DFT results

aqueous species GaCl2(H2O)–AsH2, before any attack on the bond shown by the dash by ωB97M-V/SMD//B3LYP-D4 => Wiberg bond index (WBI) for the Ga-As bond to the departing group 0.99, q_IAO(central Ga) 0.76 e, IAO-derived partial atomic charge on the As being displaced -0.07 e, HOMO energy -9.093 eV, orbital energy of the possibly diffuse LUMO 0.438 eV
second transition state in the aqueous oxidation of the Ga-As bond of Ga(OH)2(H2O)-AsH2 (a cluster model of GaAs) by H2O2, 4 further explicit waters, etchant at 1 mol/L, multistep oxidation; at this point: 2 H transfers by ωB97M-V/SMD//B3LYP-D4 => Wiberg bond index (WBI) for the Ga-As bond to the departing group 0.71, q_IAO(central Ga) 1.15 e, IAO-derived partial atomic charge on the As being displaced 0.85 e
intermediate in the aqueous oxidation of the Ga-As bond of GaCl2(H2O)-AsH2 (a cluster model of GaAs) by H2O2, 3 further explicit waters, etchant at 1 mol/L, multistep oxidation; at this point: with the bond whole and no new group other than water on the metal after the oxidant has split by ωB97M-V/SMD//B3LYP-D4 => Wiberg bond index (WBI) for the Ga-As bond to the departing group 0.68, q_IAO(central Ga) 0.84 e, IAO-derived partial atomic charge on the As being displaced 0.86 e
the second intermediate in the aqueous cleavage of the Ga-As bond of Ga(OH)2(H2O)-AsH2 (a cluster model of GaAs) by H3PO4, 2 further explicit waters, etchant at 1 mol/L, a path on which the metal first binds the new group; at this point: with the bond whole and a new group other than water on the metal by ωB97M-V/SMD//B3LYP-D4 => Wiberg bond index (WBI) for the Ga-As bond to the departing group 0.73, q_IAO(central Ga) 1.19 e, IAO-derived partial atomic charge on the As being displaced 0.42 e
intermediate in the aqueous cleavage of the Ga-As bond of Ga(OH)2(H2O)-AsH2 (a cluster model of GaAs) by water, 1 further explicit water, in pure water, hydrolysis; at this point: with the bond whole and no new group other than water on the metal by ωB97M-V/SMD//B3LYP-D4 => Wiberg bond index (WBI) for the Ga-As bond to the departing group 0.64, q_IAO(central Ga) 1.21 e, IAO-derived partial atomic charge on the As being displaced 0.37 e
intermediate in the aqueous cleavage of the Ga-As bond of Ga(OH)2(H2O)-AsH2 (a cluster model of GaAs) by water (helped by NH3), 3 further explicit waters, etchant at 1 mol/L, hydrolysis; at this point: with the bond whole and no new group other than water on the metal by ωB97M-V/SMD//B3LYP-D4 (remark: a structure keeps a stray imaginary mode) => Wiberg bond index (WBI) for the Ga-As bond to the departing group 0.66, q_IAO(central Ga) 1.18 e, IAO-derived partial atomic charge on the As being displaced 0.39 e
first transition state in the aqueous cleavage of the Ga-As bond of Ga(OH)2(H2O)-AsH2 (a cluster model of GaAs) by acid hydrolysis with H3O⁺, 4 further explicit waters, etchant at 1 mol/L, hydrolysis; at this point: 3 H transfers by ωB97M-V/SMD//B3LYP-D4 => Wiberg bond index (WBI) for the Ga-As bond to the departing group 0.82, q_IAO(central Ga) 1.16 e, IAO-derived partial atomic charge on the As being displaced 0.12 e
third transition state in the aqueous oxidation of the Ga-As bond of Ga(OH)2(H2O)-AsH2 (a cluster model of GaAs) by Br2, 3 further explicit waters, etchant at 1 mol/L, multistep oxidation; at this point: Ga-Br forms, Ga-As breaks and As-Br breaks by ωB97M-V/SMD//B3LYP-D4 => Wiberg bond index (WBI) for the Ga-As bond to the departing group 0.49, q_IAO(central Ga) 1.11 e, IAO-derived partial atomic charge on the As being displaced 0.47 e, Wiberg bond order of the Ga–Br bond being formed 0.48